We ran vdW-DF2 on LuSbO4 [I4_1/a] (remark: without LO-TO splitting) and found that its top zone-centre optical mode is 664 cm^-1.